Calculated properties

[Stillinger-Weber (force field)] Hg3SSe2 (P3m1): volume = 27 Å³ per atom
[PET-OMat-S (machine-learned potential)] ZrTi2Mo (P4/mmm) (remark: doubtful: the cell is unstable against strain in DFT): shear modulus (Hill average) = 10.72 GPa, Young's modulus (Hill average) = 31.08 GPa, elastic constant C11 = 170.0 GPa, elastic constant C12 = 84.03 GPa, elastic constant C13 = 82.16 GPa, elastic constant C33 = 116.2 GPa
[HSE06 hybrid DFT] MnNi5 (Cmmm), +3.38% shear strain between [100] and [010]: magnetic moment = 1.3 μB per atom
[r2SCAN meta-GGA] BeCdGe2As4 (I-42m), on the lattice of BeZnGe2As4: mean distance to the nearest neighbour = 2.297 Å, mean distance from the Cd site to its 4 nearest neighbours = 2.537 Å